DFT results

compound  space group  system  functional  remark  result
MgAl2O4 spinel  Fd-3m  Ge on Al's site  G0W0 from r2SCAN + r2SCAN relaxation energies  the host's gap may be too narrow; not converged with the cell's size; not checked against measurements  transition level (+/-) above Ev 6.38 eV
Zn at the Cu/β-Si3N4 coincidence phase boundary, (111) plane of Cu against (0001) plane of β-Si3N4  -  one solute atom per 0.50 nm², matched at 9:1 surface cells, rotated by 0°, Si3N4 strained by -0.3% and -0.3%  RPBE  the same calculation in r2SCAN missed its lab check; an idealized interface, with no sites tried inside the Si3N4; the conductor would break within itself first; the fracture surfaces are metastable  change in ideal work of separation per segregant atom, Rice-Wang thermodynamic model, segregant on the Cu fracture surface (negative if embrittling) -0.14 eV
gallium arsenide  -  barium at the gallium position  HSE  -  nearest-neighbor Ba-As distance (charge state +1) 2.96 angstrom; displacement of Ba from the lattice site in charge state +1 1.26 angstrom; nearest-neighbor Ba-As distance (charge state 0) 2.93 angstrom; displacement of Ba from the lattice site in charge state 0 1.16 angstrom; nearest-neighbor Ba-As distance (charge state -1) 2.91 angstrom; displacement of Ba from the lattice site in charge state -1 1.07 angstrom
amorphous In-Ga-Zn oxide (In:Ga:Zn = 2:1:1)  -  Ga atom (neighbours O at 1.77, 1.86, 1.87 and 1.88 Å; nearest metal In at 2.76 Å; 2.41 Å from the defect) at an O vacancy (charge +2; the missing O was bonded to 2 In and 1 Ga; nearest metals In at 2.3 Å, Ga at 2.4 Å, In at 2.4 Å, In at 2.7 Å and Ga at 3.5 Å)  r²SCAN  such values missed their lab check; a learned potential made the glass; includes a lasting rearrangement of the glass  gallium-71 quadrupolar coupling C_Q -17.5 MHz; ηQ 0.35
gaseous SnMeI3  -  name: triiodo(methyl)tin  ωB97M-V//ωB97X-D3(BJ)  -  I(5p) character of the hole left by vertical ionisation 99 %; rms radius of the hole orbital for vertical ionization 2.3 angstrom
aqueous species Fe(NO3)2(H2O)4⁺  -  octahedral, sextet, ligand bound by 2 O; ligand, in any protonation state: nitrate  B3LYP-D4/C-PCM with 12 explicit outer waters  -  mean Fe–O_ligand bond distance 2.066 angstrom; mean Fe–O(H2O) bond length 2.021 angstrom; number of hydrogen bonds donated to outer-sphere water molecules 7; H-bond count with outer waters (solute as acceptor) 4
BCl3* on Rh(111)  -  -  optB88-vdW//rev-vdW-DF2  the same calculation in rev-vdW-DF2 missed its lab check  adsorption energy (negative values indicate binding) -1.41 eV; energy of formation from HCl(g), BH3(g) and H2(g) -3.83 eV
clean (100)-oriented TiN surface  -  reaction [C2H3O2]* + MoOF4 → F* + [C2H3O2]MoOF3* at a full inhibitor layer of acetic acid (bound by AcOH → C2H3O2* + ½ H2; 5.6 per nm²), 1.78 nm² cell  rev-vdW-DF2//r2SCAN+rVV10  not checked against measurements  TS energy relative to separated reactants -0.32 eV; E(adsorbed products) − E(separated reactants) -0.86 eV
gas-phase reaction [Cd(OEt)2]2 → 2 Cd(OEt)2  -  -  a collision-limit estimate on r2SCAN-D4//PBE0-D3(BJ)  not checked against measurements  upper limit of log10 k∞ (k∞ in s⁻¹) at 200 °C 2.2; upper limit of log10 k∞ (k∞ in s⁻¹) at 300 °C 5.1; upper limit of log10 k∞ (k∞ in s⁻¹) at 400 °C 7.2
one hydrogen atom at an oxygen vacancy site in a-InGaZnO4 (cooling rate of 270 K/ps)  -  charge +1, with H bonded to Zn at 1.66 Å, Zn at 1.71 Å, and 2.58 Å from the nearest O  r²SCAN  a learned potential made the glass; this method's wavenumbers just missed their lab check  highest harmonic wavenumber of H 1508 cm^-1; Bader atomic charge of H -0.45 e
Cl_O defect in a-In-Ga-Zn-O with a cation ratio of In:Ga:Zn = 3:2:1  -  at an O site originally bonded to Ga at 1.82 Å, Zn at 1.88 Å, In at 2.14 Å  r²SCAN  a learned potential made the glass; not checked against measurements; one site in one model  transition level (+/-) below Ec -1.10 eV
cleavage of the IrHCl–Cl bond in gas-phase IrHCl2  -  -  B2GP-PLYP-D3(BJ)//ωB97X-D3(BJ)  not checked against measurements  bond cleavage energy at 0 K 3.77 eV